DFT results

Q: What does r2SCAN+U+rVV10 shifted to the HSE06 gap give for BaSr2MnBr8 [P2/m]?
A: The direct absorption onset at α = 1 μm⁻¹ is 5.24 eV, the theoretical absorption onset energy minus bandgap is 0.50 eV, the direct absorption onset at α = 10 μm⁻¹ is 5.74 eV, the direct optical absorption coefficient α at λ = 589 nm is 0.00 per μm and the photovoltaic efficiency limit of a 0.5 μm film from direct optical transitions is 0.0 %.

Task: estimate the r2SCAN+rVV10 shifted to the HSE06 gap result for aluminium monoselenide [P63/mmc].
Answer: theoretical absorption onset energy minus bandgap 1.18 eV, direct absorption onset at α = 10 μm⁻¹ 3.35 eV, direct optical absorption coefficient α at λ = 589 nm 0.00 per μm and photovoltaic efficiency limit of a 0.5 μm film from direct optical transitions 2.6 %

Task: estimate the r2SCAN+rVV10 result for KCmNb6Cl18 [R3].
Answer: EFG Vzz (K) 0.28 ×10²¹ V/m², asymmetry parameter η of the K EFG tensor 0.00, K NQCC (absolute value) 0.413 MHz and highest NQR transition frequency for K 0.206 MHz

Q: What does r2SCAN meta-GGA give for Sc6NiSn2 [P-62m]?
A: The minimum scandium–nickel bond distance d_min is 2.61 Å and the minimum scandium–tin bond distance d_min is 3.04 Å.

Task: estimate the r2SCAN meta-GGA result for RbCoTiSe3 [P21/m].
Answer: minimum cobalt–selenium bond distance d_min 2.37 Å, minimum titanium–selenium bond distance d_min 2.53 Å and minimum rubidium–selenium bond distance d_min 3.38 Å

Q: What does r2SCAN meta-GGA give for MgNbRuRh [F-43m]?
A: The Re εr at 633 nm wavelength is 9.8 and the imaginary part of the dielectric constant at a wavelength of 633 nm is 22.

Task: estimate the r2SCAN meta-GGA result for Y2Ag5Zn5 [Pmmm].
Answer: N(EF) 0.46 per eV per atom

Task: estimate the r2SCAN meta-GGA result for Au3Sn2Ge [Cmc21].
Answer: minimum gold–germanium bond distance d_min 2.52 Å and minimum gold–tin bond distance d_min 2.74 Å

Task: estimate the r2SCAN meta-GGA result for YRh2Ga3 [P6/mmm].
Answer: plasma frequency 4.40 eV, root mean square (RMS) electron velocity on the Fermi surface 4.65 ×10⁵ m/s, product of resistivity and mean free path 13.8 ×10⁻¹⁶ Ω m², minimum unscreened plasma frequency 3.56 eV, ωp,max 5.74 eV and resistivity × MFP along the best axis 9.00 ×10⁻¹⁶ Ω m²

Q: What does r2SCAN+SOC give for Sc2WH6 [Fm-3m]?
A: The valence-band spin splitting is 0.00 meV, the valence-band spin-splitting coefficient α is 0.00 eV Å, the conduction band spin-splitting energy is 0.00 meV and the spin-splitting parameter α of the conduction band is 0.00 eV Å.

Task: estimate the r2SCAN+rVV10 result for CaSnP [P4/nmm].
Answer: resistivity–mean free path product along the worst axis 82.2 ×10⁻¹⁶ Ω m²

Q: What does r2SCAN meta-GGA give for RbAl(SeO4)2 [P-3m1]?
A: The 4p orbital population per Rb atom (occupied states) is 6.0, the occupied Rb 4p band centre relative to the VBM is -7.71 eV, the 3p orbital population per Al atom (occupied states) is 0.8, the occupied Al 3p band centre relative to the VBM is -6.14 eV, the 4p orbital population per Se atom (occupied states) is 1.4 and the occupied Se 4p band centre relative to the VBM is -5.62 eV.

Task: estimate the r2SCAN meta-GGA result for RbCuH2 [Fd-3m].
Answer: electron effective mass 0.26 m₀

Task: estimate the HSE06 hybrid DFT result for KCe(SO4)2 [P-1].
Answer: theoretical minimum direct energy gap 4.82 eV

Q: What does r2SCAN+SOC give for C20H13BrO2S [P-1]?
A: The r2SCAN band gap with spin-orbit coupling is 2.71 eV.

Q: What does HSE06 hybrid DFT give for AgCuCr2O4 [P-6m2]?
A: The maximum absolute site-projected moment within Cr spheres is 2.47 μ_B.

Q: What does r2SCAN+rVV10 give for BaLaO2Cl [P4mm]?
A: The ΔE(VB1–VB2) is 0.01 eV.

Q: What does r2SCAN+rVV10 give for YInTe2 [C2/m]?
A: The E_hull is 50 meV atom⁻¹, the cohesive energy of the solid is 4.11 eV per atom, the crystallographic density Dx is 5.53 g/cm^3 and the heat of formation with spin-orbit effects included is -1.103 eV per atom.

Task: estimate the r2SCAN+rVV10 result for FrGdCdTe3 [Cmcm].
Answer: total magnetic moment per atom 0.0 μB per atom

Task: estimate the r2SCAN+rVV10 result for C9H21Cl2N3OPt [P-1].
Answer: average net Bader charge per N atom -1.14 e, average net Bader charge per H atom 0.11 e, average net Bader charge per Pt atom 0.62 e, average net Bader charge per C atom 0.32 e, average net Bader charge per O atom -1.25 e and average net Bader charge per Cl atom -0.58 e

Q: What does r2SCAN+U shifted to the HSE06 gap give for ZrVO4 [P2/c]?
A: The long-wavelength refractive index is 2.29, the high-frequency dielectric constant is 5.23, the refractive index n (λ = 589 nm) is 2.36, the optical birefringence (λ → ∞) is 0.133, the birefringence Δn at 589 nm is 0.146 and the Abbe number is 23.

Task: estimate the r2SCAN meta-GGA result for Rh5Si2B [Pbam].
Answer: interband ε2 at 0.5 eV 90, interband ε2 at 0.75 eV 60, interband ε2 at 1 eV 42, interband ε2 at 1.25 eV 41, interband ε2 at 1.5 eV 33 and interband ε2 at 2 eV 19

Q: What does r2SCAN meta-GGA give for CuMn2Se4 [Fd-3m] (remark: metallic, and in good metals electrons carry most of the heat)?
A: The Pugh's ratio B/G is 2.91, the vl is 4.29 km s⁻¹, the speed of sound (transverse waves) is 2.08 km s⁻¹, the average speed of sound is 2.34 km s⁻¹, the Debye temperature TD is 255 K and the glass limit of κ_lat is 0.63 W/(m·K).

Task: estimate the r2SCAN meta-GGA result for ordered MgIn0.5Al0.5 [Pmmm].
Answer: 5s orbital population per In atom (occupied states) 1.4, mean energy of the filled indium 5s states measured from the Fermi level -5.62 eV, 5p orbital population per In atom (occupied states) 2.8, mean energy of the filled indium 5p states measured from the Fermi level -3.14 eV, 3p orbital population per Al atom (occupied states) 2.8 and mean energy of the filled aluminum 3p states measured from the Fermi level -2.99 eV